DFT results

Formula & Symmetry & System & Functional & Remark & Result \\
\hline
ZrSiO4 & I41/amd, #141 & Y–Y defect pair (YZr–YZr), net charge -1, electron spin 1/2, roughly Cs local symmetry & PBEsol on HSE06 geometries & - & total oxygen spin population 1.04 electrons; total silicon spin population -0.01 electrons; total yttrium spin population -0.01 electrons; total zirconium spin population -0.01 electrons \\
pristine (110) surface of rutile SnO2 & - & ordered monolayer of the thiol C11H24S (R-SH → RS* + H*, R = undecyl, H* on a surface anion), 2.33 molecules per square nanometre, with 1 in the computational cell & rev-vdW-DF2 & sensitive to the slab's thickness & gauche defect count of the molecular tails 0 per cell; mean molecule–substrate bond count 1 per molecule; molecule–substrate bond length d(S–Sn) 2.51 Å \\
bare NiSi(010), in the setting Pnma, whose b is the shortest axis & - & F atom (bonded to S, and to Ni of the surface) of intact adsorbed SF4, coverage 0.89 per nm² & RPBE ΔSCF on r2SCAN+rVV10 geometries & its lab check passed, but had no case like this; the thin slab distorts; the surface is metastable, as it has a lower form; at best metastable, as a reacted form is lower & F 1s BE (vs. EF, one-point calibration to experiment) 683.83 eV \\
the reaction NiCl2* + Zn* → NiCl* + ZnCl* on Ni(111) & - & - & optB88-vdW//rev-vdW-DF2 & the same calculation in rev-vdW-DF2 missed its lab check; close to its periodic image, so may depend on the cell's size & activation barrier from reactants adsorbed at infinite separation 0.47 eV \\
single Nb atom on freestanding 1T-HfS2 monolayer with one S vacancy in the top S layer & - & where the adatom comes to rest after approaching the upper face & r2SCAN+rVV10 & this method missed its lab check & vertical displacement from the sheet midplane, upward positive 2.17 Å \\
initially clean Mo(211) after adsorption of 2.1 Br atoms per nm² & - & reaction 1/2 Br2(g) → Br(surface), cell area 0.97 nm² & r2SCAN+rVV10 & this method missed its lab check; its electronic state is in doubt; r2SCAN+rVV10's magnetism here may be an artefact & average ΔE of reaction over the coverage range from zero to the present coverage -3.32 eV; mean energy of reaction for raising the coverage from 1.0 per nm² to this value -3.38 eV \\
ScAl & Pm-3m, #221 & Mg dopant on an Al site (MgAl) & optB86b-vdW on r2SCAN geometries & not checked against measurements & solution energy of Mg relative to bulk Mg and bulk Al 0.58 eV \\
a-In–Ga–Zn–O with cation ratio In:Ga:Zn = 10:1:1 & - & O atom (neighbours In at 2.07 Å (which has 5 O), In at 2.19 Å (5 O), In at 2.29 Å (5 O), In at 2.43 Å (6 O); 3.05 Å from the defect) at an O vacancy with one H 3.1 Å away (charge -1; as H on metal; the missing O was bonded to 4 In; the metals nearest to the vacant site are In at 1.7 Å, In at 1.9 Å, In at 2.2 Å, In at 3.1 Å and In at 3.7 Å) & LAK ΔSCF on r2SCAN geometries & not checked against measurements; a learned potential made the glass; it may ionize in a larger cell; metals trap two of the electrons, and in HSE06 such forms are almost never as stable as charge +1; without the cell's charged background, about 0.2 eV higher per unit of positive charge & XPS chemical shift ΔEb of the O 1s level relative to its mean in the defect-free film 0.13 eV \\
amorphous In-Ga-Zn oxide (In:Ga:Zn = 1:1:4) & - & Zn atom (bonded to 4 O; 3.48 Å from the defect) at an O vacancy (charge 0; the missing O was bonded to 1 In and 2 Zn; nearest metals Zn at 1.6 Å, Zn at 1.7 Å, In at 1.8 Å, Zn at 2.8 Å and In at 3.0 Å) & HSE06 on r2SCAN geometries & such values missed their lab check; a learned potential made the glass & C_Q (e²qQ/h) of ⁶⁷Zn 15.2 MHz \\
4H-SiC & - & S–C defect pair (SC–CSi), minimum-energy configuration at every charge state & DFT-HSE06 & not checked against measurements & charge-state +1 relaxation volume, Fermi level pinned to the valence band edge 1.6 Å^3; ΔV_rel (q = +1, EF = EC) 1.9 Å^3; dΔE_f/dε for (001) in-plane biaxial strain (positive in tension), q = +1, εF = 0 at the VBM -134 meV/%; dE_f/dε for uniaxial stress ∥ [100] (ε > 0 in tension, q = +1, EF = E_VBM, min. over orientations) -97 meV/%; formation energy change per unit tensile strain under [100] uniaxial stress, highest value over orientations, q = +1, EF at the valence band maximum 35 meV/% \\
α-Al2O3 & R-3c, #167 & Si dopant on an Al site (SiAl), spin-polarized, total moment 1 μB at charge state -2 and 0 μB at charge state -3 & HISS + one-dimensional multiphonon theory with HSE06 coupling & one vibration describes it poorly; such values missed their lab check badly, and real capture can be far faster & electron-capture cross section of the -2 charge state at 300 K, direct multiphonon process 4.7e-23 cm² \\
dissociation of adsorbed CH2CHCC into CHCHCC* and H* on Al-terminated Ni2Al3(10-11) & - & - & optB88-vdW//rev-vdW-DF2 & not checked against measurements & ΔEr (each adsorbed species calculated separately) 0.20 eV \\
Ti at the Σ9 (114)[1-10] symmetric tilt grain boundary in fcc Ir & - & one solute atom per 1.25 nm² & DFT-r2SCAN & only its sign was checked against measurements; the parted cell's thin grains changed as it relaxed & change in ideal work of separation per segregant atom, Rice-Wang thermodynamic model, segregant at its most favourable site on either fracture surface (negative if embrittling) -0.21 eV; W_sep(segregated) − W_sep(clean), solute at the lowest-energy site on either fracture surface -0.03 J/m^2 \\
amorphous InZnO_x (In/Zn = 1/2) & - & O atom (bonded to 2 In and 2 Zn; 3.64 Å from the defect) at interstitial H (charge -1; as H on metal; nearest metals Zn at 1.6 Å, Zn at 1.7 Å, In at 2.8 Å, Zn at 2.8 Å and Zn at 3.3 Å) & LAK on r2SCAN geometries & such values missed their lab check; a learned potential made the glass; usually not the lowest form at this charge & ¹⁷O quadrupolar coupling constant C_Q -1.65 MHz \\
diamond-cubic Ge & Fd-3m & In on Ge's site next to N on Ge's site, net spin 0 μB at charge 0 and 1 μB at charge -1 & HISS & depends on the cell's size; this method missed its lab check & charge-state transition level (0/-1) referenced to the VBM 0.93 eV; charge-state transition level (0/-1) under the CBM 0.13 eV \\
Σ11 (332)[1-10] symmetric tilt grain boundary in rock-salt HfN & - & - & DFT-PBEsol & not checked against measurements; may depend on the cell's size & EGB 1.958 J/m^2 \\
TaSi2 & P6222, #180 & P bound to the Ta vacancy, P coordinated by 7 Si and 2 Ta & DFT-r2SCAN & - & minimum P-Si distance 2.31 Å; minimum P-Ta distance 2.73 Å; P–vacancy distance (vacancy on the nearest ideal Ta site) 0.81 Å \\
breaking of the B–O bond in the [BF3-OSiH3]⁻ cluster model of borosilicate glass by aqueous OH⁻ & - & 3 more waters included explicitly, 1 mol dm⁻³ etchant, proceeds directly with no adduct & ωB97M-V/C-PCM//B3LYP-D4 & this method missed its lab check; continuum solvation is poor at so high a charge & Gibbs energy of activation at 25 °C taken as the largest increase from the reactants or any preceding minimum 201.7 kJ mol⁻¹; log10(k_Eyring/s⁻¹) per bond at 25 °C with 1 mol/L etchant -22.5 \\
amorphous InZnO_x (In/Zn = 1/3) & - & O atom (neighbours Zn at 1.97 Å (which has 5 O), Zn at 2.01 Å (4 O), Zn at 2.07 Å (4 O), In at 2.17 Å (6 O)), quenched structure 7, no defects, broadening of 1 eV, energy axis shifted so the ZnO peak matches experiment & r2SCAN with a full core hole & not checked against measurements; a learned potential made the glass & O K-edge absorption cross section at the 1st of 3 peaks 0.81 Mb; O K-edge XAS intensity at the top of peak 2 of 3 (as a cross section) 0.94 Mb; O K-edge absorption cross section at the 3rd of 3 peaks 0.67 Mb \\
bare tungsten (110) substrate & - & band of the Mo-O stretch of O bonded to Mo and W (mixed with the W-O stretch of O bonded to Mo and W; one mode per cell) at the reacting site after the step MoO2Cl2 → MoOCl2* + O*, simulation cell of 1.1 nm² & r2SCAN+rVV10 & the product may have lower forms & average interatomic distance in the bonds that stretch 1.905 Å; k∥ (Cartesian, interatomic, along the bond) 12.7 eV/Å²; relative contribution of the named vibration to the band 58 % \\
first intermediate in the aqueous cleavage of the Si-O bond of Si-OH at a bridgehead of the cage Si(OSiH2O)3SiH (a cluster model of SiO2) by H3PO4 & - & 3 further explicit waters, etchant at 1 mol/L, associative path; at this point: adduct & ωB97M-V/SMD//B3LYP-D4 & - & Si(central)–O(leaving) Wiberg index 0.71; IAO net charge q(Si) of the central atom 1.87 e; net atomic charge of the leaving O from IAO population analysis -0.86 e \\
α-cristobalite SiO2(101) surface with 4.9 single silanol groups per nm² & - & gain peak (mostly the O-H stretch of hydrogen-bonded OH bonded to Si) in the infrared difference spectrum (after less before, reacting groups only, field normal to the surface, 20 cm-1 line width) of the step Zr-O-H* + Hf(NMe2)4 → Zr-O-Hf(NMe2)3* + HNMe2 (earlier: ZrCl4 binds at O-H and loses Cl as HCl, then H2O replaces the grafted group's Cl with OH, releasing HCl (three times)), simulation cell of 1.6 nm² & r2SCAN+rVV10 & such values missed their lab check in r2SCAN+rVV10; the product may have lower forms & harmonic wavenumber 2192 cm^-1 \\
clean (110)-oriented NiAl surface & - & surface Ni atom (bonded to 6 Al and 4 Ni, and to Mg of the adsorbate; 0.1 Å below the adsorbate-free surface's top heavy atom; one of 2 alike) beside adsorbed MgCp2 (with a ligand detached from its metal), surface coverage 1.08 nm⁻² & r2SCAN ΔSCF on r2SCAN+rVV10 geometries & its lab check passed, but had no case like this; partly dissociated, with a bond stretched by over 18% & Ni 2p3/2 BE (vs. EF, one-point calibration to experiment) 852.69 eV; EB(Ni 2p3/2) − EB(substrate Ni 2p3/2) -0.18 eV; Ni 2p3/2 initial-state shift vs. the substrate line -0.16 eV; core-hole screening contribution to the Ni 2p3/2 BE shift relative to the substrate signal -0.02 eV \\
reaction of the HF2⁻ anion with AlCl2(H2O)–OAl(OH)2(H2O) (model compound for Al2O3) that cleaves the Al–O linkage in water & - & with 3 extra explicit water molecules and 1 M etchant, route where the new group first attaches to the metal & PBE0-D3(BJ)/SMD//B3LYP-D4 & this method missed its lab check; includes the metal's uptake of water; the metal may hold too few waters; forms with a further bridge, which can be much lower, were left out & G(product complex) − G(separated reactants) at 25 °C -57.3 kJ mol⁻¹ \\
Al2SbAs & P-4m2, #115 & Se dopant on an As site (SeAs), alloy with ordered site occupancies & DD-RSH-CAM & this method missed its lab check & max. stable charge state q 1 e; lowest thermodynamically stable charge state 0.00 e \\
amorphous InGaO_x (In/Ga = 1/1) & - & O atom (bonded to 3 In; to 4 In without the defect; 1.53 Å from the defect) at an O vacancy holding one H (charge -1; as H on metal; the missing O was bonded to 3 In and 1 Ga; nearest metals Ga at 1.9 Å, In at 2.4 Å, In at 2.6 Å, In at 2.7 Å and In at 3.1 Å) & DFT-r2SCAN & not checked against measurements; a learned potential made the glass; it may ionize in a larger cell; metals trap two of the electrons, and in HSE06 such forms are almost never as stable as charge +1; includes a lasting rearrangement of the glass; without the cell's charged background, about 0.2 eV higher per unit of positive charge; with the core hole its sign may differ & initial-state O 1s core-level binding energy shift relative to the O average in the defect-free film -0.27 eV; O 1s binding energy shift in the initial-state approximation, relative to the same atom without the defect -0.43 eV \\
near-interfacial germanium vacancy in a SiO2/Si0.5Ge0.5 heterostructure ((001) orientation, Si0.5Ge0.5 strained to match Si) & - & interface 1, 3.7 Å on the Si0.5Ge0.5 side, 1 Ge + 3 Si coordination at the site, EF = EV of Si0.5Ge0.5, vs. Ge & HISS & one site in one model; not checked against measurements & defect formation energy in charge state 0 2.58 eV; defect formation energy in charge state -1 3.36 eV; defect formation energy in charge state -2 4.41 eV \\
gas-phase oxidative addition Mo(EtCp)2 + SiH4 → MoH(EtCp)2(SiH3) & - & - & r2SCAN-D4//ωB97X-D3(BJ) & the same calculation in ωB97M-V missed its lab check on activation energies; part of the path wasn't followed, so the barrier may be higher & activation enthalpy ΔH‡ at 298 K relative to the separated reactants, triplet path 30.2 kJ mol⁻¹ \\
bare CoSi2(111), ending in a Si-Co-Si trilayer & - & surface Si atom (bonded to 3 Co and 2 Si, and to Cl of the adsorbate; level with the adsorbate-free surface's top heavy atom) beside reacted SnCl4 (split into Cl2Sn (on Co and Si) and 2 × Cl (on Co and Si)), coverage 0.91 per nm² & PBEsol ΔSCF on r2SCAN+rVV10 geometries & its lab check passed, but had no case like this; other products may be lower & Si 2p3/2 BE (vs. EF, one-point calibration to experiment) 99.84 eV; EB(Si 2p3/2) − EB(substrate Si 2p3/2) 0.27 eV \\
gas-phase reaction SbCl3(NCMe) → SbCl3 + MeCN & - & NCMe: acetonitrile & ωB97M-V//PBE0-D3(BJ) & not checked against measurements; a ligand is only loosely held & reaction free energy at 298 K and 1 bar -7 kJ mol⁻¹ \\
Ga2O3 with an amorphous structure & - & O atom (bonded to 3 Ga; to 2 Ga without the defect; 3.34 Å from the defect) at an O vacancy (charge +2; the missing O was bonded to 3 Ga; nearest metals Ga at 2.0 Å, Ga at 2.2 Å, Ga at 2.6 Å, Ga at 3.1 Å and Ga at 3.4 Å) & LAK on r2SCAN geometries & such values missed their lab check; a learned potential made the glass & ¹⁷O quadrupolar coupling constant C_Q 4.37 MHz \\
3.0×10²¹ cm⁻³ Ti-doped SiC (polytype 4H, P63mc, C-site dopant fraction 6.25%) & - & neutral impurity under periodic boundary conditions, cubic-like (k) site surrounded by 4 Si, site-symmetry group m (Cs), cell held at the undoped r2SCAN lattice, without spin-orbit coupling & TASK on r2SCAN geometries & not checked against measurements; the structure may be peculiar to so small a cell & ratio of free-carrier concentration in the host bands to dopant concentration 0.00 \\